| crystal | symmetry | functional | remark | result |
|---|---|---|---|---|
| Ti₂Pt₉Zn | P4/mmm | r2SCAN | - | σ_abs/V for a small spherical nanoparticle in water at λ = 400–700 nm 7.3 μm²/μm³; σ_abs/V for a small spherical nanoparticle in water at λ = 700–1350 nm 2.7 μm²/μm³ |
| PdCuZnAl | P4mm | r2SCAN | - | palladium 4d density of states at the Fermi energy per eV per palladium atom 0.19; copper 3d density of states at the Fermi energy per eV per copper atom 0.073; zinc 3d density of states at the Fermi energy per eV per zinc atom 0.008; aluminum 3p density of states at the Fermi energy per eV per aluminum atom 0.30 |
| Co₆Al₁₉ | C2/m | r2SCAN | metallic, and in good metals electrons carry most of the heat | K/G 1.81; longitudinal sound velocity 7.43 km s⁻¹; transverse sound velocity 4.19 km s⁻¹; average sound velocity 4.66 km s⁻¹; Debye temperature 574 K; lower limit of lattice thermal conductivity 1.5 W m⁻¹ K⁻¹ |
| BaMgZn₂Al | I4mm | r2SCAN | - | volume 24.6 Å^3/atom |
| C8H8O4F2 | P-1 | r²SCAN+rVV10 | - | C24 -3.5 GPa; C25 5.6 GPa; C26 -5.7 GPa; C34 0.8 GPa; C35 0.7 GPa; C36 0.1 GPa |
| BaIn(AsO₄)₂ | C2/m | r2SCAN | - | slope of ln(magnetic moment) vs. ln(volume) 0.08; modulus of hydrostatic compression 42.1 GPa |
| ZrBi3 | Cmcm | r²SCAN+rVV10 | - | mean Bader effective charge Q_B of Zr 1.32 e; mean Bader effective charge Q_B of Bi -0.44 e |
| Sr2TmTaO6 | P21/c | r2SCAN | - | C46 5.0 GPa |
| C₁₈H₁₁BrN₃O₄Re | P1̄ | r²SCAN+rVV10 | - | electron occupation of the 5d subshell per rhenium atom 5.8; centroid of the occupied Re 5d PDOS (E_VBM = 0) -2.14 eV; electron occupation of the 2p subshell per carbon atom 2.6; centroid of the occupied C 2p PDOS (E_VBM = 0) -5.23 eV; electron occupation of the 2p subshell per oxygen atom 4.5; centroid of the occupied O 2p PDOS (E_VBM = 0) -5.53 eV |
| TaRuPd₂ | P4/mmm | r2SCAN | - | tantalum 5d density of states at the Fermi energy per eV per tantalum atom 0.30; ruthenium 4d density of states at the Fermi energy per eV per ruthenium atom 1.39; palladium 4d density of states at the Fermi energy per eV per palladium atom 0.60 |
| Sr₂YPd₃Sb₄ | P4̄m2 | r²SCAN+rVV10 | - | interband imaginary permittivity ε″ at 3 eV 10; interband imaginary permittivity ε″ at 5 eV 8.2 |
| Bi2MgRuO6 | P21/c | r²SCAN shifted to the HSE06 gap | - | calculated absorption onset energy minus bandgap 0.10 eV; direct absorption edge (α = 10 μm⁻¹) 2.31 eV; optical absorption coefficient for vertical transitions at a wavelength of 589 nm 0.00 per μm; ideal solar cell efficiency for a 0.5 μm thick absorber with direct absorption only 17.1 % |
| Cs2(N3)I | P4/mbm | r²SCAN+rVV10 | - | NN N–N separation 1.18 Å; minimum cesium–nitrogen bond distance d_min 3.24 Å; minimum cesium–iodine bond distance d_min 3.90 Å |
| Ca₆PdPt₂ | Immm | r2SCAN | - | σ_abs/V for a small spherical nanoparticle in water at λ = 400–700 nm 44 μm²/μm³; σ_abs/V for a small spherical nanoparticle in water at λ = 700–1350 nm 4.6 μm²/μm³ |
| Rh₃Cu | I4/mmm | r2SCAN | - | C11 348 GPa; C12 205 GPa; C13 195 GPa; C33 360 GPa; C44 145 GPa; C66 140 GPa |
| GaAl₁₁ | P6/mmm | r2SCAN | - | unscreened Drude plasma frequency ħω_p 9.94 eV; lowest principal unscreened plasma frequency 9.81 eV; lowest plasmon frequency 15.41 eV; −Re(ε)/Im(ε) at a wavelength of 633 nm 4.0; solar-weighted absorptance of an optically thick sample 6 %; daylight transmittance of a 10 nm film 8 % |